Simulation summary

rev-vdW-DF2//r2SCAN+rVV10 run on NMe2Pr adsorbed on α-cristobalite SiO2(101) with 4.9 single silanols per nm², molecularly adsorbed at 0.61 per nm² (remark: the same calculation in r2SCAN+rVV10 missed its lab check) finished: energy of adsorption, negative when adsorption is favorable = -0.91 eV
RPA+rSE@PBEsol//r2SCAN+rVV10 run on NH3 on Cl-terminated Si(111), all top-layer Si dangling bonds capped by Cl, molecularly adsorbed at 0.87 per nm² (remark: not checked against measurements) finished: energy of adsorption, negative when adsorption is favorable = -0.13 eV
ωB97M-V//r2SCAN+rVV10 run on HF on an initially clean, non-crystalline Al2O3 surface, molecularly adsorbed at 0.90 per nm² (remark: not checked against measurements; one small patch, and a learned potential made the glass; at best metastable, as a reacted form is lower in r2SCAN+rVV10) finished: energy of adsorption, negative when adsorption is favorable = -0.92 eV
RPBE-D3//r2SCAN+rVV10 run on N2O on am-HfO2 with a surface OH concentration of 6.7×10¹⁴ cm⁻², molecularly adsorbed at 0.84 per nm² (remark: not checked against measurements; one small patch, and a learned potential made the glass) finished: energy of adsorption, negative when adsorption is favorable = -0.34 eV
optB88-vdW//rev-vdW-DF2 run on Al(CH3)3(ads) on Mo(321) (remark: the same calculation in rev-vdW-DF2 missed its lab check; some starts fell apart, so it may be short-lived) finished: Ead (negative = bound) = -2.37 eV, formation energy, ΔE_form, using solid Al, CH4 gas and H2 gas as references = -0.55 eV
optB88-vdW//rev-vdW-DF2 run on HCOOH/Ru(0001) with 1.9 EtCp nm⁻² preadsorbed, simulation cell of 1.59 nm² in the surface plane (remark: the same calculation in rev-vdW-DF2 missed its lab check on clean surfaces) finished: Ead (negative = bound) = -0.84 eV